Simulation summary

With HSE, we obtain for indium manganite in P63/mmc, no. 194 a computed VBM–CBM gap of 2.01 eV.
With HSE, we obtain for C11H15LaO10 in P-1, no. 2 a computed VBM–CBM gap of 4.02 eV.
With HSE, we obtain for CSe5Ta4 in C2/m, no. 12 a computed VBM–CBM gap of 0.00 eV.
With r²SCAN, we obtain for Pt3Rh3Sn2 in Pmmm, no. 47 a computed VBM–CBM gap of 0.00 eV.
Calculations on C12Fe8La21Sn7 in Fm-3m, no. 225 with r²SCAN yield a computed VBM–CBM gap of 0.00 eV.
With HSE, we obtain for palladium sulfite in C2/m, no. 12 a computed VBM–CBM gap of 2.28 eV.
Calculations on AlAs2LiNa2 in Cmce, no. 64 with r²SCAN yield a computed VBM–CBM gap of 1.96 eV.
With HSE, we obtain for EuH6IrNa in F-43m, no. 216 a computed VBM–CBM gap of 1.89 eV.